Q: What does DFT (PBE) give for BaCrO$_{2}$ [No. 123] (same cell size and shape as SrCrO$_{2}$)?
A: The theoretical band gap is 0.00 eV.